Simulation summary

Compound	Space group	System	Theory	Remark	Result
amorphous InGaZnO4	-	O atom (bonded to 2 Ga and 1 Zn at 1.83 to 1.96 Å), defect-free, quenched sample 8	HSE06 on r²SCAN geometries	such values missed their lab check; a learned potential made the glass	quadrupole coupling C_Q of ¹⁷O 4.64 MHz
CuS$_{2}$ (copper disulphide)	Pnnm	geometry optimized at the r²SCAN level, axis convention c < a < b	LAK	-	product ρλ of resistivity and mean free path (constant mean free path, along a) 9.58 ×10⁻¹⁶ Ω m²; product ρλ of resistivity and mean free path (constant mean free path, along b) 15.0 ×10⁻¹⁶ Ω m²; product ρλ of resistivity and mean free path (constant mean free path, along c) 13.6 ×10⁻¹⁶ Ω m²; product ρλ of resistivity and mean free path (constant mean free path, from the conductivity's mean over directions) 12.3 ×10⁻¹⁶ Ω m²
Cu$_{4}$O$_{3}$	Fddd	-	optB88-vdW//rev-vdW-DF2	not checked against measurements; open d shells are described poorly without a U	harmonic free energy of formation at 200 °C (from solid Cu and O2 gas at 1 bar) -0.467 eV/atom; harmonic free energy of formation at 300 °C (from solid Cu and O2 gas at 1 bar) -0.430 eV/atom; harmonic free energy of formation at 400 °C (from solid Cu and O2 gas at 1 bar) -0.394 eV/atom
amorphous In-Ga-Zn oxide (In:Ga:Zn = 2:1:2)	-	O atom (neighbours Ga at 1.84 Å (which has 4 O), Zn at 2.09 Å (4 O), In at 2.23 Å (6 O), In at 2.30 Å (6 O)), defect-free, quenched sample 4	LAK ΔSCF on r²SCAN geometries	not checked against measurements; a learned potential made the glass	core-level O 1s binding-energy shift (relative to its element's mean in the defect-free film) 0.10 eV
gaseous GeH2Et	-	name: ethyldihydridogermanium	ωB97M-V//ωB97X-D3(BJ)	not checked against measurements	vertical ionization energy 7.94 eV; adiabatic ionization energy 7.12 eV; vertical electron affinity 0.81 eV; adiabatic electron affinity 1.48 eV; anion vertical detachment energy 1.95 eV
O-site N in amorphous Ga-Zn mixed oxide ([Ga]:[Zn] = 1:1)	-	O site originally coordinated by two Ga at 1.83 and 1.84 Å and one Zn at 1.98 Å	DFT-HSE06	a learned potential made the glass; not checked against measurements, and a related check on crystals missed; one site in one model	reaction energy of filling the O vacancy (negative if favourable) (from ½N2, charge 0 when empty and -1 when filled, Fermi level at the conduction band minimum) -1.06 eV; reaction energy of filling the O vacancy (negative if favourable) (from ½N2, charge +2 when empty and -1 when filled, Fermi level at the conduction band minimum) -3.05 eV
amorphous In-Zn oxide (In:Zn = 1:2)	-	O atom (bonded to 2 In and 2 Zn at 1.95 to 2.60 Å), defect-free, quenched sample 1	DFT-r2SCAN	such values missed their lab check; a learned potential made the glass	quadrupole coupling C_Q of ¹⁷O -1.67 MHz; field-gradient asymmetry η 0.85
amorphous Ga2O3	-	O atom (neighbours Ga at 1.86 Å (which has 5 O), Ga at 1.88 Å (4 O), Ga at 1.90 Å (5 O)), defect-free, quenched sample 4, rearranged to a lower form, 1 eV broadening, energy scale calibrated to ZnO's measured peak	r²SCAN with a full core hole	such values missed their lab check; a learned potential made the glass	onset of the O K-edge absorption (where the cross-section reaches 0.25 Mb) 533.07 eV; centroid of the O K-edge absorption (over 528 to 548 eV) 539.16 eV; peak energy of the O K-edge absorption (1st of 3 peaks) 534.5 eV; peak energy of the O K-edge absorption (2nd of 3 peaks) 537.1 eV; peak energy of the O K-edge absorption (3rd of 3 peaks) 541.7 eV
amorphous phase of In-Ga-Zn-O with 3:1:2 cation stoichiometry	-	Ga atom (bonded to 4 O; 3.89 Å from the defect) at interstitial H (charge -1; as a hydroxyl; nearest metals Ga at 2.4 Å, In at 2.6 Å, In at 2.7 Å, Zn at 3.3 Å and In at 3.6 Å)	HSE06 on r²SCAN geometries	such values missed their lab check; a learned potential made the glass; it may ionize in a larger cell; metals trap two of the electrons, and in HSE06 such forms are almost never as stable as charge +1	quadrupole coupling C_Q of ⁷¹Ga 11.9 MHz
Y$_{3}$ReB$_{7}$	Cmcm	structure optimized with r2SCAN, axes chosen so that b > c > a	DFT-r2SCAN	-	ballistic conductance per area (across the (111) plane) 0.243 ×10¹⁵ S/m²
free pair of neutral germanium and ruthenium atoms	-	lowest state found, referenced to the free atoms	scalar-relativistic ωB97M-V	not checked against measurements	interaction energy (0.7 Å apart) 637.3 eV; interaction energy (0.8 Å apart) 385.6 eV; interaction energy (0.9 Å apart) 241.5 eV; interaction energy (1 Å apart) 152.8 eV; interaction energy (1.1 Å apart) 96.48 eV; interaction energy (1.2 Å apart) 59.94 eV
[Ge(C$_{6}$H$_{4}$O$_{2}$)(OH)$_{2}$(H$_{2}$O)] species in an aqueous medium	-	trigonal bipyramidal, singlet, ligand bound by 2 phenolic O; ligand, in any protonation state: catecholate	B3LYP-D4/C-PCM with 12 explicit outer waters	-	mean bond length from Ge to the ligand's phenolic O 1.877 Å; mean bond length from Ge to hydroxide 1.790 Å; mean bond length from Ge to water 1.976 Å; number of hydrogen bonds donated to the outer waters 4; number of hydrogen bonds accepted from the outer waters 5
quartz (silicon(IV) oxide)	P3$_{2}$21	carbon-oxygen pair (C$_{Si}$–O$_{i}$), charge +1, spin 1/2, about C1 symmetry, nucleus: Si with 4 O at 1.60 to 1.61 Å, 3.51 Å from the atom with the most spin	DD-PBE0 on HSE06 geometries	the isotropic part lacks core polarization	isotropic ²⁹Si hyperfine coupling a 0.27 MHz; axial ²⁹Si hyperfine coupling b (A∥ = a + 2b) -0.34 MHz
(2,4-dimethylpentadienyl)(ethylcyclopentadienyl)ruthenium adsorbed on amorphous HfO2 with 6.7 OH per nm²	-	adsorbed without dissociation, 0.84/nm²	r²SCAN+rVV10	not checked against measurements; one small patch, and a learned potential made the glass	adsorption energy (negative if bound) -1.43 eV
m-zirconium(IV) oxide	-	germanium substituting for zirconium (GeZr), μ$_{tot}$(q = 0) = 0 μB, μ$_{tot}$(q = -1) = 1 μB	HISS	one charge is never the lowest (negative U); this method missed its lab check	transition level above valence band (0/-1) 4.60 eV; transition level below conduction band (0/-1) 1.53 eV
CN adlayer/MoSi$_{2}$(10$\bar{1}$1) (hexagonal phase, Si-terminated)	-	slab area 1.07 × 10⁻¹⁴ cm² per cell	rev-vdW-DF2	the surface itself rearranges; at best metastable in rev-vdW-DF2; may be far too high, as forms that rebuild the surface were set aside	work function (13.1 per nm²) 8.09 eV; mean Bader charge per adsorbate (13.1 per nm²) -1.25 e; work function (15.0 per nm²) 8.87 eV; mean Bader charge per adsorbate (15.0 per nm²) -1.09 e